Simulation summary

Task: estimate the r²SCAN with spin–orbit coupling result for electron transport in Pd<sub>2</sub>BaS<sub>4</sub> (P2<sub>1</sub>/m) (remark: The undoped crystal's own electrons and holes change the coefficient by 10 μV/K or more up to 10¹⁸ per cm³ at 900 K, and the second set's often at heavier doping and lower temperature too. Those values hang on the gap, and on giving electrons and holes the same relaxation time. r2SCAN usually makes a gap too narrow. HSE06 gives these bands a gap of 1.78 eV).
Answer: absolute Seebeck coefficient S(T = 300 K) at doping level N = 1e+18 cm⁻³ -492 μV/K, absolute Seebeck coefficient S(T = 300 K) at doping level N = 1e+19 cm⁻³ -295 μV/K, absolute Seebeck coefficient S(T = 300 K) at doping level N = 1e+20 cm⁻³ -118 μV/K and absolute Seebeck coefficient S(T = 300 K) at doping level N = 1e+21 cm⁻³ -28 μV/K

Q: What does r²SCAN with spin–orbit coupling give for valence-band holes in Ag2BeSiS4 (I-4)?
A: The absolute Seebeck coefficient S(T = 300 K) at doping level N = 1e+18 cm⁻³ is 650 μV/K, the absolute Seebeck coefficient S(T = 300 K) at doping level N = 1e+19 cm⁻³ is 453 μV/K, the absolute Seebeck coefficient S(T = 300 K) at doping level N = 1e+20 cm⁻³ is 265 μV/K and the absolute Seebeck coefficient S(T = 300 K) at doping level N = 1e+21 cm⁻³ is 124 μV/K.

Q: What does HSE06 with spin–orbit coupling give for free holes in ZnBaAsF (P4/nmm)?
A: The absolute Seebeck coefficient S(T = 300 K) at doping level N = 1e+18 cm⁻³ is 487 μV/K, the absolute Seebeck coefficient S(T = 300 K) at doping level N = 1e+19 cm⁻³ is 291 μV/K, the absolute Seebeck coefficient S(T = 300 K) at doping level N = 1e+20 cm⁻³ is 120 μV/K and the absolute Seebeck coefficient S(T = 300 K) at doping level N = 1e+21 cm⁻³ is 44 μV/K.

Task: estimate the HSE06 with spin–orbit coupling result for electron transport in brushite (CaHPO<sub>4</sub>·2H<sub>2</sub>O).
Answer: absolute Seebeck coefficient S(T = 300 K) at doping level N = 1e+18 cm⁻³ -404 μV/K, absolute Seebeck coefficient S(T = 300 K) at doping level N = 1e+19 cm⁻³ -214 μV/K and absolute Seebeck coefficient S(T = 300 K) at doping level N = 1e+20 cm⁻³ -69 μV/K

Q: What does HSE06 with spin–orbit coupling give for free holes in WBiSbO<sub>6</sub> (C2)?
A: The absolute Seebeck coefficient S(T = 300 K) at doping level N = 1e+18 cm⁻³ is 648 μV/K, the absolute Seebeck coefficient S(T = 300 K) at doping level N = 1e+19 cm⁻³ is 450 μV/K, the absolute Seebeck coefficient S(T = 300 K) at doping level N = 1e+20 cm⁻³ is 255 μV/K and the absolute Seebeck coefficient S(T = 300 K) at doping level N = 1e+21 cm⁻³ is 80 μV/K.

Task: estimate the HSE06 with spin–orbit coupling result for electrons in InPSeS3 (P1).
Answer: absolute Seebeck coefficient S(T = 300 K) at doping level N = 1e+18 cm⁻³ -524 μV/K, absolute Seebeck coefficient S(T = 300 K) at doping level N = 1e+19 cm⁻³ -329 μV/K, absolute Seebeck coefficient S(T = 300 K) at doping level N = 1e+20 cm⁻³ -155 μV/K and absolute Seebeck coefficient S(T = 300 K) at doping level N = 1e+21 cm⁻³ -62 μV/K

Q: What does HSE06 with spin–orbit coupling give for holes in SnB2S4 (Cccm)?
A: The absolute Seebeck coefficient S(T = 300 K) at doping level N = 1e+18 cm⁻³ is 568 μV/K, the absolute Seebeck coefficient S(T = 300 K) at doping level N = 1e+19 cm⁻³ is 370 μV/K, the absolute Seebeck coefficient S(T = 300 K) at doping level N = 1e+20 cm⁻³ is 177 μV/K and the absolute Seebeck coefficient S(T = 300 K) at doping level N = 1e+21 cm⁻³ is 41 μV/K.

Q: What does HSE06 with spin–orbit coupling give for electron transport in Dion–Jacobson layered perovskite Nb<sub>2</sub>LaCsO<sub>7</sub>?
A: The absolute Seebeck coefficient S(T = 300 K) at doping level N = 1e+18 cm⁻³ is -490 μV/K, the absolute Seebeck coefficient S(T = 300 K) at doping level N = 1e+19 cm⁻³ is -293 μV/K, the absolute Seebeck coefficient S(T = 300 K) at doping level N = 1e+20 cm⁻³ is -121 μV/K and the absolute Seebeck coefficient S(T = 300 K) at doping level N = 1e+21 cm⁻³ is -20 μV/K.